1. Ru5Co7 (space group P3m1): BEEF-vdW electronic density of states near the Fermi level (within about 0.4 eV) 1.109 states/eV per atom, near-EF spin polarization -20.97 %, largest on-site spin moment 1.669 Bohr magnetons